Relaxed structures from a DFT study of an O vacancy in amorphous Ga-Zn oxide (Ga:Zn = 5:1)

They can include metastable forms and reference structures, such as a clean host or a free molecule. Learned potentials proposed many of the starting structures, and made any amorphous part.

A periodic cell (Ga60O102Zn12), relaxed in r2SCAN:
174
Lattice="12.7802 0 0 0 12.7802 0 0 0 12.7802" pbc="T T T"
O 3.11 11.46 0.045
O 0.751 2.519 0.232
Ga 9.351 10.726 0.165
O 3.212 1.484 0.261
Zn 8.207 7.351 0.305
O 10.887 4.486 0.539
Ga 5.091 8.453 0.547
O 5.928 0.003 0.555
O 7.088 4.14 0.646
O 0.509 9.671 0.606
Ga 11.814 2.875 0.747
Ga 0.636 7.801 0.673
O 2.648 4.692 0.847
Ga 4.141 0.069 0.893
O 9.363 8.995 0.902
O 8.419 1.598 1.137
Ga 5.905 5.581 1.213
Ga 1.639 10.963 1.159
O 4.524 6.937 1.334
Zn 2.325 2.917 1.447
O 11.917 7.045 1.424
O 8.324 11.559 1.591
O 11.241 1.454 1.781
O 5.556 9.784 1.787
Ga 9.717 0.304 1.911
O 7.318 6.607 1.851
O 1.852 7.211 1.921
Ga 7.536 3.062 1.993
Ga 10.419 8.004 1.964
Ga 6.941 0.179 2.091
Ga 11.331 5.416 2.235
Ga 3.235 5.816 2.189
O 1.257 12.446 2.156
O 2.674 9.996 2.439
O 11.035 11.726 2.395
O 12.222 3.848 2.549
O 4.911 4.693 2.495
Ga 12.386 0.232 2.573
O 9.808 6.392 2.667
Zn 7.397 10.128 2.705
O 4.09 12.411 2.656
O 6.335 1.843 2.797
Ga 4.358 10.603 2.906
O 2.352 2.189 3.192
Ga 2.23 8.425 3.249
O 8.32 4.072 3.301
O 11.018 8.915 3.43
Ga 8.088 6.001 3.502
Zn 2.449 0.291 3.632
O 6.791 11.884 3.587
O 9.057 0.81 3.652
Ga 10.963 10.686 3.899
O 2.886 5.279 4.007
O 7.646 8.745 3.976
Ga 12.271 2.93 4.142
O 3.751 7.809 4.104
O 12.461 1.101 4.202
Ga 4.879 5.073 4.353
O 12.085 6.142 4.405
O 0.868 8.765 4.439
Ga 5.688 2.013 4.532
Zn 8.981 2.671 4.49
O 6.423 6.054 4.487
Ga 2.617 3.237 4.665
Zn 6.008 7.931 4.723
Ga 12.017 7.923 4.664
O 4.849 10.368 4.684
O 9.38 10.705 4.798
O 4.535 3.35 4.943
O 12.254 11.383 4.95
O 10.702 3.229 5.141
O 0.839 3.782 5.12
Ga 8.829 12.468 5.085
O 2.338 11.864 5.162
Ga 5.856 11.853 5.177
O 8.872 6.769 5.274
Ga 8.956 8.759 5.312
O 4.866 0.584 5.362
O 7.265 2.325 5.479
Ga 2.988 6.905 5.537
Zn 1.103 10.437 5.519
Ga 0.162 5.33 5.809
Ga 11.939 0.206 5.867
O 2.544 1.873 6.04
O 10.843 8.489 6.019
O 4.202 5.713 6.191
O 7.389 12.067 6.224
O 10.047 0.468 6.296
Ga 4.209 9.742 6.35
Ga 3.236 0.12 6.396
O 1.396 6.524 6.462
O 2.85 8.581 6.549
O 5.616 8.594 6.521
O 12.521 1.804 6.746
Ga 11.105 3.012 6.921
Ga 8.709 6.035 6.918
O 8.325 9.2 7.034
Ga 7.169 3.098 7.105
O 4.37 11.435 7.148
O 0.521 9.631 7.242
O 8.673 4.239 7.264
O 11.904 4.676 7.262
Ga 1.403 2.019 7.537
Ga 7.972 10.949 7.549
Ga 3.913 4.637 7.631
O 11.921 12.172 7.623
Ga 1.386 8.049 7.662
O 5.694 3.998 7.764
Ga 10.934 8.143 7.818
O 7.232 6.702 7.876
O 2.097 0.282 7.959
Ga 6.696 8.517 8.009
O 2.409 3.671 8.075
Ga 10.364 0.238 8.267
O 9.945 6.609 8.318
Ga 12.379 10.64 8.433
O 10.391 2.219 8.455
O 12.469 7.288 8.466
O 6.51 10.448 8.542
O 7.685 2.129 8.563
Ga 6.152 5.521 8.8
O 9.147 11.651 8.765
Ga 11.723 5.566 8.888
O 10.915 9.584 8.946
Ga 5.034 11.504 8.976
O 4.369 5.839 9.057
Zn 8.889 3.593 9.269
O 2.29 7.919 9.282
O 0.424 2.511 9.355
O 5.187 0.464 9.502
O 5.61 8.202 9.63
Ga 1.957 12.164 9.56
O 3.368 10.957 9.72
Ga 1.624 3.83 9.782
O 8.266 8.725 9.77
Ga 6.667 1.46 9.888
O 0.537 5.301 9.947
O 11.176 0.401 10.021
Ga 11.504 2.3 10.041
O 10.712 4.402 10.026
Zn 8.649 6.807 9.955
O 0.564 10.974 9.967
O 7.4 5.097 10.053
Ga 3.974 7.455 10.129
Ga 9.492 10.214 10.052
Ga 1.262 6.908 10.455
O 2.314 0.769 10.684
Ga 6.75 9.264 10.826
Zn 3.966 1.84 10.907
O 5.746 2.662 10.937
O 2.961 3.552 10.948
O 7.905 0.687 11.019
O 5.633 10.821 11.011
O 2.853 6.432 11.277
O 8.629 3.35 11.405
Ga 3.855 10.488 11.437
Zn 12.709 9.791 11.46
O 10.833 10.533 11.494
O 8.209 10.592 11.479
Ga 6.736 4.08 11.585
O 0.258 7.833 11.63
Ga 11.444 12.383 11.636
O 9.26 6.409 11.744
O 10.946 2.205 11.849
Ga 9.93 4.713 11.78
Zn 6.897 12.058 11.837
O 3.906 8.739 11.859
Ga 3.534 4.92 12.033
Ga 9.09 1.602 12.097
O 5.331 5.278 12.115
Ga 1.482 0.996 12.3
O 6.654 8.262 12.359
O 0.288 12.381 12.452
O 9.955 12.617 12.741
